DFT results

* Pu-Sn compound PuSn (space group Fm-3m): LDA (VWN) (remark: not the ground state) N(E) within ~0.2 eV of EF 5.553 states/eV per atom, average band velocity magnitude at EF 1.021 10⁵ m/s, spin polarization near the Fermi level 72.90 %, largest local magnetic moment (spin contribution) 4.901 μB